crystal, case, method, remark, result
N vacancy near the interface of SiO2 on Si3N4 (model 2), "2.2 Å into the amorphous Si3N4 from interface 2, at a site bonded to 3 Si", TASK, one site in one model; the same calculation in HSE06 missed its lab check, effective U for charge state 0 -0.38 eV; effective U for charge state -1 2.11 eV
O_i near the a-HfO2/a-InGa3Zn2O8 interface, "1.0 Å into the amorphous InGa3Zn2O8 from interface 2, bonded to 1 Hf + 1 In + 2 O at charge +2, bonded to 2 Hf + 1 In at charge -2", hybrid DFT (HSE06), one site in one model; the defect moves or rebonds away from this site; not converged with the cell's size; this method missed its lab check, effective U for charge state -1 -1.36 eV
substitutional Si on the C site near the SiO2/4H-SiC(11-20) interface, "0.5 Å into the 4H-SiC from interface 1, at a site bonded to 4 Si", DFT (r2SCAN), one site in one model; includes a wider rearrangement of the stack; involves a charge that breaks a bond of the interface's own; the same calculation in HSE06 missed its lab check, effective U for charge state +1 0.43 eV; effective U for charge state 0 1.77 eV; effective U for charge state -1 0.10 eV
amorphous indium zinc oxide (1:5 In:Zn) with one O replaced by N, "at an O site originally bonded to Zn at 2.08 Å, Zn at 2.08 Å, In at 2.20 Å, In at 2.31 Å", HSE06 (relaxed in HSE06), "a learned potential made the glass; not checked against measurements, and a related check on crystals missed; one site in one model; includes a lasting rearrangement of the glass", effective correlation energy U_eff -0.49 eV
O_i near the a-Al2O3/a-SiO2 interface, "0.9 Å into the amorphous Al2O3 from interface 2, bonded to 4 Al at charge +2, bonded to 4 Al at charge -2", TASK, one site in one model; the defect moves or rebonds away from this site; a charge may be bound only by the small cell; the same calculation in HSE06 missed its lab check, effective U for charge state -1 -0.14 eV
O_i near the a-Al2O3/a-InGaZnO4 interface, "4.4 Å into the amorphous InGaZnO4 from interface 1, bonded to 2 O at charge +2, bonded to 2 Ga + 1 Zn at charge -2", hybrid DFT (HSE06), one site in one model; includes a wider rearrangement of the stack; the defect moves or rebonds away from this site; its depth differs with its charge; this method missed its lab check, effective U for charge state +1 -0.28 eV
O_As defect near the interface between Al2O3 and As-terminated In0.5Ga0.5As(001), "4.4 Å into the In0.5Ga0.5As from interface 1, the upper As-terminated (001) face of In0.5Ga0.5As against Al2O3, at a site bonded to 2 Ga + 2 In", DFT (r2SCAN), one site in one model; includes a wider rearrangement of the stack; the same calculation in HSE06 missed its lab check, effective U for charge state 0 -0.37 eV
H_i near the a-HfO2/a-SiO2 interface, "0.8 Å into the amorphous HfO2 from interface 1, bonded to 1 O at charge +1, bonded to 2 Hf at charge -1", HISS, "one site in one model; the H stays a proton, with its electrons on the stack's own atoms; the same calculation in HSE06 missed its lab check", effective U for charge state 0 -2.49 eV
Mg on Al's site near the interface of amorphous Al2O3 on amorphous InGa3Zn2O8, "0.0 Å into the amorphous InGa3Zn2O8 from interface 1, at a site bonded to 5 O", hybrid DFT (HSE06), one site in one model; involves a charge at which the stack's own anions bond to each other; this method missed its lab check, effective U for charge state 0 -0.38 eV
H interstitial near the Si(001) interface with HfO2, "0.2 Å into the Si from interface 1, the upper (001) face of Si against HfO2, bonded to 1 O at charge +1, bonded to 2 Hf at charge -1", HISS, one site in one model; its rebonding leaves an atom further out short of a bond; its depth differs with its charge; the same calculation in HSE06 missed its lab check, effective U for charge state 0 -2.60 eV
Ga vacancy point defect near the junction of GaN(0001) and Al0.25Ga0.75N lattice-coherent with it in the plane, "1.0 Å into the Al0.25Ga0.75N from interface 2, the N face, (000-1), of GaN against Al0.25Ga0.75N, at a site bonded to 4 N", TASK, one site in one model; the same calculation in HSE06 missed its lab check, effective U for charge state -1 0.38 eV; effective U for charge state -2 0.41 eV
N_O in a-InGaZnO4, "at an O site originally bonded to Ga at 1.88 Å, Ga at 1.96 Å, Zn at 2.08 Å, In at 2.28 Å", DFT (r2SCAN), "a learned potential made the glass; not checked against measurements, and a related check on crystals missed; a single hole may be bound too weakly; one site in one model; includes a lasting rearrangement of the glass", effective correlation energy U_eff -0.47 eV
interstitial H near the interface of Si3N4 on the polar faces of GaN, "2.7 Å into the amorphous Si3N4 from interface 1, the Ga face, (0001), of GaN against Si3N4, bonded to 1 N at charge +2, bonded to 1 Si at charge -1", DFT (r2SCAN), "one site in one model; the defect moves or rebonds away from this site; the H stays a proton, with its electrons on the stack's own atoms; its depth differs with its charge; the same calculation in HSE06 missed its lab check", effective U for charge state 0 -0.69 eV
a Si vacancy near the interface of Si2N2O on Si(001), "2.1 Å into the Si from interface 2, at a site bonded to 4 Si", HISS, one site in one model; the same calculation in HSE06 missed its lab check, effective U for charge state +1 0.62 eV; effective U for charge state 0 0.86 eV
W substituting for Hf near the interface of amorphous HfO2 on single-layer WSe2, "5.9 Å into the amorphous HfO2 from interface 1, at a site bonded to 7 O", HSE06+D3(BJ), one site in one model; this method missed its lab check, effective U for charge state +1 0.31 eV
Ga vacancy point defect near the junction of GaN(0001) and Al0.5Ga0.5N lattice-coherent with it in the plane, "1.0 Å into the GaN from interface 1, the Ga face, (0001), of GaN against Al0.5Ga0.5N, at a site bonded to 4 N", DFT (r2SCAN), one site in one model; the defect moves or rebonds away from this site; includes a wider rearrangement of the stack; a broken-symmetry spin state; the same calculation in HSE06 missed its lab check, effective U for charge state +2 -0.51 eV
interstitial H near the interface of GeO2 on Ge(110), "2.4 Å into the Ge from interface 2, bonded to 2 Ge at charge +1, bonded to 1 Ge at charge -1", HISS, one site in one model; the same calculation in HSE06 missed its lab check, effective U for charge state 0 -0.60 eV
"oxygen interstitial defect in a-In-Ga-O, In/Ga = 1/1", "at a site where it rests at charge 0 as a peroxide ion, with O bonded to In at 2.26 Å, In at 2.31 Å, In at 2.41 Å, and O bonded to In at 2.16 Å, In at 2.30 Å", DD-PBE0, "a learned potential made the glass; not checked against measurements, and a related check on crystals missed; a single hole may be bound too weakly; one site in one model; a lower form of another sort isn't counted", effective correlation energy U_eff -0.99 eV
interstitial O near SiO2 on polar GaN faces, "0.8 Å into the amorphous SiO2 from interface 1, the Ga face, (0001), of GaN against SiO2, bonded to 2 Ga + 1 Si at charge +1, bonded to 1 Ga + 1 Si at charge -2", TASK, one site in one model; the defect moves or rebonds away from this site; the same calculation in HSE06 missed its lab check, effective U for charge state 0 1.28 eV; effective U for charge state -1 0.29 eV
O interstitial near the interface between HfO2/SiO2 and Si0.5Ge0.5(001) strained to Si, "0.1 Å into the amorphous SiO2 from interface 1, the upper (001) face of Si0.5Ge0.5 against SiO2, bonded to 2 Si at charge 0, bonded to 2 Si at charge -2", DFT (r2SCAN), one site in one model; the defect moves or rebonds away from this site; not converged with the cell's size; the same calculation in HSE06 missed its lab check, effective U for charge state -1 -0.38 eV
O interstitial near the Al2SiO5/GaN(0001) interface, "0.0 Å into the amorphous Al2SiO5 from interface 2, the N face, (000-1), of GaN against Al2SiO5, bonded to 1 Al + 3 Ga at charge +2, bonded to 1 Ga + 2 Si at charge -2", HISS, one site in one model; includes a wider rearrangement of the stack; the defect moves or rebonds away from this site; its depth differs with its charge; the same calculation in HSE06 missed its lab check, effective U for charge state +1 -2.42 eV
O interstitial near the Ge(001) interface with Al2O3, "1.5 Å into the Ge from interface 2, the lower (001) face of Ge against Al2O3, bonded to 2 Ge at charge 0, bonded to 1 Al + 2 Ge at charge -2", TASK, one site in one model; not converged with the cell's size; the same calculation in HSE06 missed its lab check, effective U for charge state -1 -0.73 eV
In_P point defect near the Al2O3/In-terminated InP(001) heterointerface, "7.8 Å into the InP from interface 2, the lower cation-terminated (001) face of InP against Al2O3, at a site bonded to 4 In", TASK, one site in one model; the same calculation in HSE06 missed its lab check, effective U for charge state +1 0.32 eV; effective U for charge state 0 0.43 eV; effective U for charge state -1 0.41 eV
As on Ga's site near the interface of HfO2 on GaAs(110), "1.1 Å into the GaAs from interface 2, the lower (110) face of GaAs against HfO2, at a site bonded to 3 As + 1 O", HISS, one site in one model; the same calculation in HSE06 missed its lab check, effective U for charge state +1 -0.41 eV
a Mo vacancy near the interface of amorphous SiO2 on monolayer MoS2, "3.1 Å into the monolayer MoS2 from interface 1, at a site bonded to 6 S", HISS, one site in one model; includes a wider rearrangement of the stack; the carrier is trapped on other atoms nearby; not converged with the cell's size; a broken-symmetry spin state; the same calculation in HSE06 missed its lab check, effective U for charge state -2 1.01 eV
nitrogen-on-oxygen substitutional defect in amorphous indium-gallium-zinc oxide (In:Ga:Zn molar ratio of 2:2:1), "at an O site originally bonded to Ga at 1.86 Å, Ga at 1.92 Å, In at 2.17 Å", DD-PBE0, "a learned potential made the glass; not checked against measurements, and a related check on crystals missed; a single hole may be bound too weakly; one site in one model", effective correlation energy U_eff -0.09 eV
interstitial O near the interface of HfO2/SiO2 on Si(001), "0.6 Å into the Si from interface 1, the upper (001) face of Si against SiO2, bonded to 2 Si at charge 0, bonded to 2 Si at charge -2", HISS, one site in one model; its rebonding leaves an atom further out short of a bond; the defect moves or rebonds away from this site; not converged with the cell's size; its depth differs with its charge; the same calculation in HSE06 missed its lab check, effective U for charge state -1 -2.52 eV
Hf on Si's site near the interface of orthorhombic Hf0.5Zr0.5O2(100) on amorphous SiO2, "1.2 Å into the amorphous SiO2 from interface 2, at a site bonded to 4 O", hybrid DFT (HSE06), one site in one model; its rebonding leaves an atom further out short of a bond; involves a charge at which the stack's own anions bond to each other; this method missed its lab check, effective U for charge state +1 -0.60 eV